DFT results

DFT (r2SCAN) gives NdPO4 (P6222) (at 600 K) a third-order force as a percentage of the second-order force for classical thermal displacements of 18, a four-phonon share of heat-carrying phonon scattering in per cent of 14 and a coherences' conductivity κC as a percentage of total lattice thermal conductivity of 14.

DFT (r2SCAN) predicts that BaZnSi3O8 (P-1) (at 300 K) has a third-order force as a percentage of the second-order force for classical thermal displacements of 14, a four-phonon share of heat-carrying phonon scattering in per cent of 24 and a coherences' conductivity κC as a percentage of total lattice thermal conductivity of 26.

DFT (r2SCAN) gives MgAl2SiN4 (I-42m, no. 121) (calculated at 600 K) a third-order force as a percentage of the second-order force for classical thermal displacements of 17, a four-phonon share of heat-carrying phonon scattering in per cent of 5 and a coherences' conductivity κC as a percentage of total lattice thermal conductivity of 1.

DFT (r2SCAN) predicts that MgAl2GeN4 (I-42m, no. 121) (calculated at 600 K) has a third-order force as a percentage of the second-order force for classical thermal displacements of 19, a four-phonon share of heat-carrying phonon scattering in per cent of 4 and a coherences' conductivity κC as a percentage of total lattice thermal conductivity of 1.

r2SCAN+rVV10 predicts that ordered Mg0.5Cd0.5Se0.5S0.5 (R3m, no. 160) (calculated at 300 K) has a third-order force as a percentage of the second-order force for classical thermal displacements of 22, a four-phonon share of heat-carrying phonon scattering in per cent of 21 and a coherences' conductivity κC as a percentage of total lattice thermal conductivity of 1.

DFT (r2SCAN) predicts that Ca2VO4Cl (Pbcm, no. 57) (calculated at 600 K) has a third-order force as a percentage of the second-order force for classical thermal displacements of 22, a four-phonon share of heat-carrying phonon scattering in per cent of 21 and a coherences' conductivity κC as a percentage of total lattice thermal conductivity of 47.

DFT (r2SCAN) predicts that La3BS6 (Cmc21, no. 36) (calculated at 600 K) has a third-order force as a percentage of the second-order force for classical thermal displacements of 26, a four-phonon share of heat-carrying phonon scattering in per cent of 12 and a coherences' conductivity κC as a percentage of total lattice thermal conductivity of 20.

DFT (r2SCAN) predicts that BaGa2O4 (P63, no. 173) (calculated at 300 K) has a third-order force as a percentage of the second-order force for classical thermal displacements of 17, a four-phonon share of heat-carrying phonon scattering in per cent of 17 and a coherences' conductivity κC as a percentage of total lattice thermal conductivity of 49.

DFT (r2SCAN) predicts that Sr2LaTaN4 (Pmn21, no. 31) (calculated at 300 K) has a third-order force as a percentage of the second-order force for classical thermal displacements of 15, a four-phonon share of heat-carrying phonon scattering in per cent of 4 and a coherences' conductivity κC as a percentage of total lattice thermal conductivity of 3.

r2SCAN+U gives La2CuFeO6 (R-3, no. 148) (calculated at 300 K) a third-order force as a percentage of the second-order force for classical thermal displacements of 15, a four-phonon share of heat-carrying phonon scattering in per cent of 16 and a coherences' conductivity κC as a percentage of total lattice thermal conductivity of 17.

DFT (r2SCAN) gives Gd2Hf2O7 (C2/m, no. 12) (calculated at 600 K) a third-order force as a percentage of the second-order force for classical thermal displacements of 21, a four-phonon share of heat-carrying phonon scattering in per cent of 17 and a coherences' conductivity κC as a percentage of total lattice thermal conductivity of 16.

r2SCAN+rVV10 predicts that CsBeCrSe3 (Cmcm) (at 300 K) has a third-order force as a percentage of the second-order force for classical thermal displacements of 20, a four-phonon share of heat-carrying phonon scattering in per cent of 11 and a coherences' conductivity κC as a percentage of total lattice thermal conductivity of 2.

r2SCAN+rVV10 gives KGdGeS4 (P21, no. 4) (calculated at 300 K) a third-order force as a percentage of the second-order force for classical thermal displacements of 19, a four-phonon share of heat-carrying phonon scattering in per cent of 11 and a coherences' conductivity κC as a percentage of total lattice thermal conductivity of 12.

DFT (r2SCAN) predicts that LiBa2B5O10 (P21/m, no. 11) (calculated at 300 K) has a third-order force as a percentage of the second-order force for classical thermal displacements of 13, a four-phonon share of heat-carrying phonon scattering in per cent of 11 and a coherences' conductivity κC as a percentage of total lattice thermal conductivity of 13.

DFT (r2SCAN) gives Ca2MgS3 (P-3m1, no. 164) (calculated at 300 K) a third-order force as a percentage of the second-order force for classical thermal displacements of 17, a four-phonon share of heat-carrying phonon scattering in per cent of 18 and a coherences' conductivity κC as a percentage of total lattice thermal conductivity of 4.

DFT (r2SCAN) gives CaGaB3O7 (Cmme, no. 67) (calculated at 600 K) a third-order force as a percentage of the second-order force for classical thermal displacements of 15, a four-phonon share of heat-carrying phonon scattering in per cent of 19 and a coherences' conductivity κC as a percentage of total lattice thermal conductivity of 26.

DFT (r2SCAN) predicts that BiMg2InO6 (R3, no. 146) (calculated at 600 K) has a third-order force as a percentage of the second-order force for classical thermal displacements of 22, a four-phonon share of heat-carrying phonon scattering in per cent of 6 and a coherences' conductivity κC as a percentage of total lattice thermal conductivity of 8.

DFT (r2SCAN) gives ZnAlAsSe (R3m, no. 160) (calculated at 300 K) a third-order force as a percentage of the second-order force for classical thermal displacements of 18, a four-phonon share of heat-carrying phonon scattering in per cent of 11 and a coherences' conductivity κC as a percentage of total lattice thermal conductivity of 0.00.

DFT (r2SCAN) predicts that La2CuInS5 (Cmc21) (at 300 K) has a third-order force as a percentage of the second-order force for classical thermal displacements of 19, a four-phonon share of heat-carrying phonon scattering in per cent of 8 and a coherences' conductivity κC as a percentage of total lattice thermal conductivity of 13.

r2SCAN+U predicts that GeVO4 (I41md, no. 109) (calculated at 600 K) has a third-order force as a percentage of the second-order force for classical thermal displacements of 17, a four-phonon share of heat-carrying phonon scattering in per cent of 8 and a coherences' conductivity κC as a percentage of total lattice thermal conductivity of 12.

r2SCAN+rVV10 gives Ba2CaGa2As4 (C2/m) (at 300 K) a third-order force as a percentage of the second-order force for classical thermal displacements of 21, a four-phonon share of heat-carrying phonon scattering in per cent of 5 and a coherences' conductivity κC as a percentage of total lattice thermal conductivity of 5.

DFT (r2SCAN) gives Li6UO6 (R-3m) (at 300 K) a third-order force as a percentage of the second-order force for classical thermal displacements of 16, a four-phonon share of heat-carrying phonon scattering in per cent of 5 and a coherences' conductivity κC as a percentage of total lattice thermal conductivity of 5.

r2SCAN+rVV10 predicts that K2Cd2OSe2 (C2/m, no. 12) (calculated at 300 K) has a third-order force as a percentage of the second-order force for classical thermal displacements of 25, a four-phonon share of heat-carrying phonon scattering in per cent of 14 and a coherences' conductivity κC as a percentage of total lattice thermal conductivity of 12.

r2SCAN+rVV10 gives BaAgScSe3 (Cmcm, no. 63) (calculated at 300 K) a third-order force as a percentage of the second-order force for classical thermal displacements of 21, a four-phonon share of heat-carrying phonon scattering in per cent of 10 and a coherences' conductivity κC as a percentage of total lattice thermal conductivity of 12.

r2SCAN+rVV10 predicts that BaAl2Se2S2 (Cccm, no. 66) (calculated at 600 K) has a third-order force as a percentage of the second-order force for classical thermal displacements of 25, a four-phonon share of heat-carrying phonon scattering in per cent of 13 and a coherences' conductivity κC as a percentage of total lattice thermal conductivity of 11.

DFT (r2SCAN) predicts that VCr2Ga (Ama2, no. 40) (calculated at 600 K) has a third-order force as a percentage of the second-order force for classical thermal displacements of 19, a four-phonon share of heat-carrying phonon scattering in per cent of 14 and a coherences' conductivity κC as a percentage of total lattice thermal conductivity of 3.

r2SCAN+rVV10 predicts that CoNb2S6 (P-1) (at 300 K) has a third-order force as a percentage of the second-order force for classical thermal displacements of 15, a four-phonon share of heat-carrying phonon scattering in per cent of 7 and a coherences' conductivity κC as a percentage of total lattice thermal conductivity of 3.

DFT (r2SCAN) gives ordered In0.75Ga0.25N (Cm, no. 8) (calculated at 600 K) a third-order force as a percentage of the second-order force for classical thermal displacements of 24, a four-phonon share of heat-carrying phonon scattering in per cent of 13 and a coherences' conductivity κC as a percentage of total lattice thermal conductivity of 1.

DFT (r2SCAN) predicts that Ca2GaVO6 (P21/c) (at 300 K) has a third-order force as a percentage of the second-order force for classical thermal displacements of 15, a four-phonon share of heat-carrying phonon scattering in per cent of 9 and a coherences' conductivity κC as a percentage of total lattice thermal conductivity of 26.

DFT (r2SCAN) gives Ga4B6O15 (R3, no. 146) (calculated at 300 K) a third-order force as a percentage of the second-order force for classical thermal displacements of 12, a four-phonon share of heat-carrying phonon scattering in per cent of 4 and a coherences' conductivity κC as a percentage of total lattice thermal conductivity of 5.

DFT (r2SCAN) predicts that Zn3Al2S6 (R3, no. 146) (calculated at 600 K) has a third-order force as a percentage of the second-order force for classical thermal displacements of 26, a four-phonon share of heat-carrying phonon scattering in per cent of 16 and a coherences' conductivity κC as a percentage of total lattice thermal conductivity of 4.

r2SCAN+rVV10 predicts that CeSe2S (P21/m, no. 11) (calculated at 300 K) has a third-order force as a percentage of the second-order force for classical thermal displacements of 20, a four-phonon share of heat-carrying phonon scattering in per cent of 20 and a coherences' conductivity κC as a percentage of total lattice thermal conductivity of 4.